First-principles data

(100)-oriented Ru2V5 surface [C2/m, no. 12], 9.3 Å thick film; HISS; work function: 3.84 eV
Ta3W3Mo [R3m], (11-20) surface, 11.3 Å film; HSE06 hybrid DFT; work function: 4.88 eV
Zn2Au2Ni, film with its surfaces parallel to the (001) planes, ~11 Å thick, indexed on the ordered crystal's axes, outermost Zn replaced by Cu; MS-B86bl; work function: 4.67 eV
(100)-oriented PtIrLaSi2 surface [P4/nmm, no. 129], 4.2 Å thick film; DFT (PBEsol); work function: 4.08 eV
SnLaMg2Ge, film with its surfaces parallel to the (100) planes, slab thickness of about 9 Å; HSE06 hybrid DFT; work function: 3.67 eV
AlFe3V2, film with its surfaces parallel to the (101) planes, film thickness ~11 Å, {310}-oriented with respect to the parent cubic axes; DFT (PBEsol); work function: 3.89 eV
(110)-oriented IrV8 surface [I4/mmm, no. 139], 12.6 Å thick film; r2SCAN meta-GGA; work function: 4.85 eV
Hf2AlSi2 [Immm], (100) surface, 9.6 Å film; r2SCAN meta-GGA; work function: 4.40 eV
(10-10)-oriented Sn2RuLa6 surface [P-62m, no. 189], 21.8 Å thick film; r2SCAN meta-GGA; work function: 2.42 eV
(001)-oriented Mo8Nb2Hf surface [C2/m, no. 12], 13.7 Å thick film; r2SCAN meta-GGA; work function: 3.70 eV
(110)-oriented Al2ZnNi3 surface [P4/mmm, no. 123], 6.1 Å thick film; r2SCAN meta-GGA; work function: 4.84 eV
Ni6Zn2N [Fm-3m], (111) surface, 4.2 Å film; r2SCAN meta-GGA; work function: 5.26 eV
(10-10)-oriented ZnV2N surface [P63/mmc, no. 194], 9.9 Å thick film; AM05; work function: 3.48 eV
(001)-oriented CuTaGe surface [Pnma, no. 62], 14.7 Å thick film; HSE06 hybrid DFT; work function: 4.23 eV
Ni8N [Fm-3m], (111) surface, 4.1 Å film; r2SCAN+rVV10; work function: 5.22 eV
(010)-oriented BaSi surface [Pnma, no. 62], 6.1 Å thick film; r2SCAN meta-GGA; work function: 2.55 eV
TiRhCoZn [F-43m], (110) surface, 4.2 Å film; DFT (PBEsol); work function: 4.56 eV
VRu, (110) film, about 13 Å thick, with Pt for the outermost Ru; HSE06 hybrid DFT; work function: 4.82 eV
(010)-oriented Pt5Rh2Fe2 surface [Fmmm, no. 69], 11.4 Å thick film; BEEF-vdW; work function: 5.33 eV
(001)-oriented Fe3N2 surface [Pnma, no. 62], 5.5 Å thick film; DFT (PBEsol); work function: 4.93 eV
Au2Ni4Si7, film with its surfaces parallel to the (001) planes, ca. 8 Å thick, outermost nickel exchanged for cobalt; HSE06 hybrid DFT; work function: 4.77 eV
(100)-oriented CrNb2TaN2 surface [P4/nmm, no. 129], 9.2 Å thick film; HSE06 hybrid DFT; work function: 3.65 eV
Fr2Ni3Te4 [Fmmm], (110) surface, 5.7 Å film; r2SCAN+rVV10; work function: 2.81 eV
Zr2TaFe [P4mm], (110) surface, 4.4 Å film; DFT-LDA; work function: 3.63 eV
Au2Ni, film with its surfaces parallel to the (001) planes, ca. 13 Å thick, outermost gold exchanged for silver; r2SCAN meta-GGA (remark: doubtful); work function: 4.09 eV
ScZr3Cu4 [P4/mmm], (110) surface, 4.5 Å film; r2SCAN+SOC; work function: 3.40 eV
(010)-oriented PtTa5 surface [Cmmm, no. 65], 20.2 Å thick film; r2SCAN+D3(BJ)-ATM; work function: 4.67 eV
V3W2Mo3 [Immm], (010) surface, 4.4 Å film; DFT (PBEsol); work function: 4.68 eV
(110)-oriented Al3Co2Nb surface [P4/mmm, no. 123], 8.0 Å thick film; HSE06 hybrid DFT; work function: 4.46 eV
NiAg2Al4 [I4mm], (100) surface, 7.1 Å film; HSE06 hybrid DFT (remark: doubtful: the cells may differ in a second way, such as a distortion that only some of them made, so their differences needn't come from the stated change); work function: 4.22 eV
(001)-oriented Pd3Ta surface [P21/m, no. 11], 9.0 Å thick film; HSE06 hybrid DFT; work function: 4.72 eV
PtPd [P-6m2], (11-20) surface, 6.8 Å film; DFT-LDA; work function: 5.18 eV